Simulation summary

zinc-blende boron nitride, Be–Be defect pair (Be_B–Be_B), charge -1, spin 1/2, about C2v symmetry, nucleus: Be with 4 N at 1.63 to 1.69 Å, part of the defect, 1.69 Å from the atom with the most spin, mean of 2 alike by r2SCAN on HSE06 geometries => isotropic hyperfine coupling constant for ⁹Be 3.29 MHz, axial hyperfine constant (A∥ − a_iso)/2 of the ⁹Be nucleus -1.20 MHz, ⁹Be quadrupole coupling constant 0.64 MHz, ∫(ρ↑ − ρ↓) dV over the atom's Voronoi cell 0.020 electrons
amorphous In-Ga-Zn-O (In:Ga:Zn = 4:1:1), metal with a share of the trapped electrons at an O vacancy holding one H (charge -1; with two electrons trapped on metals) by DFT (r2SCAN) (remark: such values missed their lab check, which had only other elements; a learned potential made the glass; most sites may ionize in a larger cell; some sites aren't minima in HSE06; some sites include a lasting rearrangement of the glass; most sites are probably less stable than at charge +1) => average absolute quadrupolar coupling constant C_Q of In-115, 4 sites bonded to 4 O and 1 H 192 MHz, ¹¹⁵In C_Q magnitude (mean of the 4 sites with 5 O neighbors) 200 MHz
clean NiSi(010) surface (indexed in Pnma with b as the shortest axis), C atom (bonded to N and 3 C) of intact adsorbed Ta(NtBu)(NEt2)3, θ = 0.44 nm⁻² by r2SCAN on r2SCAN+rVV10 geometries (remark: the thin slab distorts; the surface is metastable, as it has a lower form) => ground-state Bader charge of C 0.48 e
B3 aluminum monophosphide, Al-site Gd (Gd_Al) by DFT (r2SCAN) => Bader charge of the Gd atom in charge state 0 1.69 e
near-interface O vacancy with added NH, for a-HfO₂ on a-In₂O₃, 5.4 Å from interface 1 on the amorphous HfO₂ side by TASK (remark: one site in one model; a metastable level in HSE06; the passivant doesn't stay bonded at the defect; the defect moves or rebonds away from this site; a nearby site is lower; a lower state of another sort isn't counted; includes a wider rearrangement of the stack; its depth differs with its charge; the same calculation in HSE06 missed its lab check) => ε(+3/+2) − E_VBM, a-In₂O₃ 0.83 eV
Ge(100)-(2×1), OH + H on every dimer, non-alternating (all OH on the same side of the dimer row), reaction O-H* + Si2Cl6 → O-Si(SiCl3)Cl2* + HCl (first ligand exchange; SiCl3 = trichlorosilyl), cell cross-section 1.28 nm² parallel to the surface by ωB97M-V//r2SCAN+rVV10 with a CCSD(T) cluster correction (remark: not checked against measurements) => E_ads before reaction (negative = bound) -0.76 eV, net reaction energy including product desorption, from separated reactants to separated products -0.79 eV, ΔE_rxn from the separated reactants to the adsorbed products, prior to desorption -1.09 eV, desorption energy of the gaseous product 0.30 eV
amorphous In-Ga-Zn oxide (In:Ga:Zn = 1:4:1), In atom (bonded to 5 O; 2.67 Å from the defect) at interstitial H (charge +1; as a hydroxyl; nearest metals Zn at 2.4 Å, Ga at 2.5 Å, Ga at 2.5 Å, In at 2.7 Å and In at 2.8 Å) by DFT (r2SCAN) (remark: such values missed their lab check, which had only other elements; a learned potential made the glass) => ¹¹⁵In nuclear quadrupole coupling constant (C_Q) -90 MHz, EFG tensor asymmetry 0.66
pre-reactive complex for gas-phase ligand exchange between Hf(CH₃)I₃ and Al(CH₃)₃ to form Hf(CH₃)₂I₂ and Al(CH₃)₂I, multiplicity: singlet by ωB97X-D3(BJ) => Hf-I bond length (bond that breaks during the reaction) 2.69 Å, MBO(Hf–I) for the bond broken during the reaction 1.26, Al-C bond length (bond that breaks during the reaction) 2.04 Å, MBO(Al–C) for the bond broken during the reaction 0.71, Hf–C separation for the bond created by the reaction 2.53 Å, Hf–C Mayer BO (bond made in the reaction) 0.48
ferroelectric orthorhombic hafnium dioxide, F–Y defect pair (F_O–Y_Hf), charge +1, spin 1/2, on the O site with 3 Hf at a mean 2.10 Å, about C1 symmetry, nucleus: Hf with 7 O at 2.03 to 2.28 Å, 4.54 Å from the atom with the most spin by DD-PBE0 on HSE06 geometries (remark: the electron may be partly the host's own; the isotropic part lacks core polarization) => ¹⁷⁷Hf isotropic hyperfine parameter a_iso 2.62 MHz, ¹⁷⁷Hf dipolar HFC A_dip (A∥ = A_iso + 2A_dip) 2.10 MHz
amorphous ZrO2 on amorphous Al2O3, O atom (bonded to 2 Zr at 1.98 to 2.03 Å with an angle of 139°; 5.3 Å from the defect's centre; 5.2 Å into the amorphous ZrO2 from the other interface) at an O vacancy (charge +1; spin moment 1 μB; 1.8 Å into the amorphous ZrO2 from the interface) in a stack by r2SCAN ΔSCF on HSE06 geometries (remark: atoms' shifts narrowly missed their lab check; one small model of the interface; the mean of any spin-split line) => O 1s chemical shift relative to the same atom in the absence of the defect 0.15 eV
α-Al₂O₃(0001) hydroxylated to 15.3 bridging OH/nm², reaction O-Ti(OiPr)3* + H2O → O-Ti(OH)(OiPr)2* + iPrOH (co-reactant's ligand exchange; following O-H* + Ti(OiPr)4 → O-Ti(OiPr)3* + iPrOH; the grafted Ti is bonded to one O and two OH of the surface), calculated in a cell of 1.37 square nanometers by rev-vdW-DF2//r2SCAN+rVV10 (remark: r2SCAN+rVV10 missed its lab check on barriers) => E(TS) − E(adsorbed reactants) 1.08 eV, relative energy of the TS (separated reactants = 0) 0.34 eV, E(TS) − E(adsorbed products) 0.67 eV, overall Ea (max. rise from any state to a later state, incl. desorption) 1.08 eV
a bilayer of BiTeCl (Te-Bi-Cl from the bottom) on BiTeCl (Cl-Bi-Te from the bottom) in AcB AcB stacking, sites lettered from the bottom, anions in capitals by optB86b-vdW (remark: not checked against measurements; sensitive to the choice of valence shells) => energy relative to AcB CbA stacking -16.28 meV per unit cell, interlayer spacing d (between the facing atomic planes) 3.091 Å
amorphous Si3N4 with 4.3 NH2 and 4.3 NH per nm², band of the umbrella of CH3 bonded to N (6 modes per cell) at the reacting site after the step N-H* + Hf(NMe2)4 → N-Hf(NMe2)3* + HNMe2, 1.2 nm² cell by rev-vdW-DF2 (remark: such values missed their lab check in r2SCAN+rVV10; one small patch, and a learned potential made the glass; the product may have lower forms) => intensity-weighted band center in the harmonic approximation 1401 cm⁻¹
Lu/F co-substituted rutile TiO₂ (1 Ti-site Lu and 1 O-site F per 16 f.u.), most stable configuration found, cell and ions fully relaxed, Cm symmetry, ideal rutile axes (a ≤ b) by r2SCAN+rVV10 (remark: not checked against measurements; the rutile cell can't hold a distortion that may lower it; undoped rutile TiO2 comes out much too soft; includes local shifts around the defects) => average polar displacement of Ti along a 0.007 Å, site-averaged Ti polar displacement δb 0.007 Å, c component of the average Ti polar displacement 0.007 Å
polar orthorhombic (Pca21) Hf0.5Zr0.5O2 with Tb on 6.25% of the cation sites and compensating vacancies on 1.56% of the O sites, stress-free, one quasi-random Hf15Zr15Tb2O63 cell, single domain, axis 1 the long one and 3 along the polarization as counted from fluorite by hybrid DFT (HSE06) (remark: not checked against measurements) => C11 346 GPa, C22 392 GPa, C33 390 GPa, C23 128 GPa, C13 104 GPa, C12 136 GPa
NiAl (Pm-3m), in tension along [210], other stresses relaxed by DFT (r2SCAN) (remark: past the first instability in r2SCAN) => minimum phonon frequency over q-points commensurate with a small supercell at a tensile strain of 30% (excluding acoustic modes at Γ, imaginary given as negative) -1.89 THz, minimum phonon frequency over q-points commensurate with a small supercell at a tensile strain of 35% (excluding acoustic modes at Γ, imaginary given as negative) -3.70 THz